When a near-interface As vacancy at Al2O3 on As-terminated In0.5Ga0.5As(001) (1.1 Å into the In0.5Ga0.5As from interface 1, the upper As-terminated (001) face of In0.5Ga0.5As against Al2O3, at a site bonded to 1 Al + 1 Ga + 1 In) is calculated with HSE (remark: one site in one model; one charge is only metastable; a charge may be bound only by the small cell; this method missed its lab check), the vertical CTL from q = -1 to q = 0 with respect to the In0.5Ga0.5As VBM is 0.98 eV, the energy gained by relaxing the defect in charge state 0 from the geometry of charge state -1 is 0.08 eV and the total mass-weighted displacement, 0/-1 is 3.5 amu^½ Å.

When In at the P site near the interface of pseudomorphic In0.5Ga0.5As on an InP(001) substrate (2.1 Å into the InP from interface 1, site bonded to 4 In) is calculated with HSE (remark: one site in one model; one charge is only metastable; this method missed its lab check), the vertical CTL from q = -1 to q = -2 with respect to the In0.5Ga0.5As VBM is 1.12 eV, the energy gained by relaxing the defect in charge state -2 from the geometry of charge state -1 is 0.23 eV, the vertical CTL from q = -2 to q = -1 with respect to the In0.5Ga0.5As VBM is 0.68 eV, the energy gained by relaxing the defect in charge state -1 from the geometry of charge state -2 is 0.21 eV and the total mass-weighted displacement, -1/-2 is 3.3 amu^½ Å.

When V_As near the interface of coherently strained In0.5Al0.5As on In0.5Ga0.5As(001) (In0.5Ga0.5As side of interface 2, d = 9.5 Å, NN = 2 Ga + 2 In) is calculated with HSE (remark: one site in one model; one charge is only metastable; not converged with the cell's size; this method missed its lab check; includes rebonding), the vertical CTL from q = -1 to q = -2 with respect to the In0.5Ga0.5As VBM is 1.58 eV, the energy gained by relaxing the defect in charge state -2 from the geometry of charge state -1 is 0.42 eV, the vertical CTL from q = -2 to q = -1 with respect to the In0.5Ga0.5As VBM is 0.67 eV, the energy gained by relaxing the defect in charge state -1 from the geometry of charge state -2 is 0.49 eV and the total mass-weighted displacement, -1/-2 is 9.0 amu^½ Å.